Q: What does DFT-r2SCAN give for CuCrHfS4 (Imma)?
A: The Neel temperature is 70 K, the mean field temperature is 103 K, the Curie Weiss temperature is -2.7 K, the magnon bandwidth is 31 meV, the fastest magnon speed is 6.9 km/s and the slowest magnon speed is 4.3 km/s.